DFT results

Crystal; Case; Functional; Remark; Result
F-terminated α-quartz SiO₂(0001) (9.7 F/nm²); "etch step (*O)SiF3 + CH3F(g) → *OCH3 + SiF4(g) (CH3F breaking the last Si-O back bond; once the site has reacted with 1 HF), 1.44 nm² cell"; RPBE//r2SCAN+rVV10; "r2SCAN+rVV10 missed its lab check on barriers; a barrierless path may exist; a higher saddle may lie on the way; other bonds change too; the saddle covers only a later part of the step; the saddle covers only part of the step"; ΔE‡_rev (adsorbed products → TS) 3.84 eV
Si dangling bond with two Si and one O back bonds near the Si(001)/HfO₂ interface; 0.4 Å into the Si from interface 1, the upper (001) face of Si against HfO2, total charge 0, reaction: Si-H + H′2 → Si-H′ + HH′; hybrid DFT (HSE06); "one path at one site in one model; the products have a lower arrangement; this method missed its lab check"; "reverse reaction barrier 1.93 eV; reaction energy 0.13 eV"
bare monoclinic WO3(001); reaction InMe3 → InMe2* + Me* (dissociative adsorption), 1.08 nm² cell; rev-vdW-DF2//r2SCAN+rVV10; "r2SCAN+rVV10 missed its lab check on barriers; a higher saddle may lie on the way; a lower path may exist; the saddle covers only a later part of the step; the saddle covers only part of the step"; activation energy of the reverse reaction 0.00 eV
H/Si(110) at a coverage of one H on every top-layer Si atom; etch step (*Si)(*SiH)2Si• + XeF2(g) → (*Si)(*SiH)2SiF + XeF(g) (the dangling bond taking F from XeF2), 1.25 nm² cell; rev-vdW-DF2//r2SCAN+rVV10; "r2SCAN+rVV10 missed its lab check on barriers; a barrierless path may exist; other bonds change too; semilocal DFT tends to lower or remove radicals' barriers"; "ΔE‡_rev (adsorbed products → TS) 5.39 eV; overall activation energy (maximum energy rise from any state to any later state, desorption included) 2.77 eV"
H/Ge(110) at a coverage of one H on every top-layer Ge atom; "etch step (*Ge)(*GeH)GeCl2 + HCl(g) → (*Ge)GeCl3 + *GeH2 (HCl breaking the Ge-Ge chain bond; once the site has reacted with 1 HCl), 1.36 nm² cell"; HSE06-D3(BJ)//r2SCAN+rVV10; "r2SCAN+rVV10 missed its lab check on barriers; a higher saddle may lie on the way; other bonds change too; the saddle covers only a later part of the step; the saddle covers only part of the step"; reverse barrier height 1.23 eV
dangling bond on an As atom back-bonded to one As, one Ga and one In, near the interface between Al₂O₃ and In₀.₅Ga₀.₅As(001) terminated by As; 1.4 Å into the In0.5Ga0.5As from interface 2, the lower As-terminated (001) face of In0.5Ga0.5As against Al2O3, total charge 0, reaction: As-H + H2O → As-OH + H2; r2SCAN+rVV10; "one path at one site in one model; an end point may not be fully relaxed; may include a change elsewhere in the stack; more than one step, with one saddle converged; not checked against measurements"; reverse reaction barrier 0.46 eV
otherwise clean AlN(101̄0) surface; "reaction In(CH3)2* + H* → InCH3* + CH4(g) (elimination from an adsorbed fragment; the group's CH3 leaves with the other site's H) at two bonded surface atoms (Al-H and N-In(CH3)2), 1.23 nm² cell"; RPBE//r2SCAN+rVV10; "not checked against measurements; a higher saddle may lie on the way; other bonds change too; the forward barrier counts from a state in which a bond has already changed; the saddle covers only a later part of the step; the saddle covers only part of the step; the surface rearranged as it relaxed"; ΔE‡_rev (adsorbed products → TS) 1.98 eV
clean alpha-Al₂O₃ (11̄02); "etch step *AlF2 + HF(g) → *AlF2-F + H (on 1 O), where F is shared with Al (HF splitting its H-F bond; once the site has reacted with 2 HF), 1.22 nm² cell"; HSE06-D3(BJ)//r2SCAN+rVV10; "not checked against measurements; a barrierless path may exist; a higher saddle may lie on the way; the saddle covers only a later part of the step; the saddle covers only part of the step"; reverse barrier height 0.17 eV
Si dangling bond back-bonded to three Si atoms near the Al₂O₃/Si(001) interface; 0.9 Å into the Si from interface 1, the upper (001) face of Si against Al2O3, total charge +1, reaction: Si-H → bare Si + H in a nearby bond; DFT (r2SCAN); "one path at one site in one model; the products have a lower arrangement; the same calculation in HSE06 missed its lab check"; reverse reaction barrier 0.41 eV
bare tetragonal W2N(001), of the β-Mo2N type; "etch step *NH + HCl(g) → Cl (on 2 W) + *NH-H (HCl splitting its H-Cl bond; once the site has reacted with 1 HCl), 1.46 nm² cell"; RPBE//r2SCAN+rVV10; "not checked against measurements; a barrierless path may exist; a higher saddle may lie on the way; a lower path may exist; its electronic state is in doubt; the product is barely a minimum; the reference surface relaxed to a lower form; the saddle covers only a later part of the step; the saddle covers only part of the step; the surface is metastable, as it has a lower form"; activation energy of the reverse reaction 0.01 eV
a regular Si-N bond near the interface of Si3N4 on the polar faces of Al0.25Ga0.75N; 1.1 Å into the amorphous Si3N4 from interface 2, the N face, (000-1), of Al0.25Ga0.75N against Si3N4, total charge 0, reaction: Si-N + H2O → Si-OH + H-N; r2SCAN+rVV10; "one path at one site in one model; the bonds that change differ from those named; an end point may not be fully relaxed; may include a change elsewhere in the stack; more than one step, with one saddle converged; the path dips below its end; not checked against measurements"; reverse reaction barrier 1.97 eV
otherwise clean Al0.5Ga0.5N(10-10); "reaction NH3(g) + CH3* → NH2* + CH4(g) (exchange with a surface group; the molecule's H atom bonds to the surface group's C atom, and the rest of the molecule stays on the surface) at a surface Ga atom, a neighbouring N bears H, 1.27 nm² cell"; HSE06-D3(BJ)//r2SCAN+rVV10; "not checked against measurements; a higher saddle may lie on the way; one random arrangement of the alloy; the barrier may be largely the molecule's release from another site; the saddle covers only a later part of the step; the saddle covers only part of the step"; ΔE‡_rev (adsorbed products) 0.59 eV